* RuSi (space group Pm3̄m, No. 221), pulled along [111] under a steady isostatic pressure of 4 GPa, otherwise free to deform, stress and strain zeroed after pressurization: r²SCAN (remark: past the first instability in r2SCAN) smallest ruthenium–silicon separation at maximum stress between atoms that were neighbours at zero strain 2.46 Å, maximum Ru–Si bond length at peak stress (bonds as defined in the unstrained crystal) 3.08 Å, d_min(Ru–Ru) at peak stress (neighbor pairs of the unstrained lattice) 3.03 Å, longest Ru–Ru bond length at peak stress (bonds as defined in the unstrained crystal) 3.03 Å, d_min(Si–Si) at peak stress (neighbor pairs of the unstrained lattice) 3.03 Å, longest Si–Si bond length at peak stress (bonds as defined in the unstrained crystal) 3.03 Å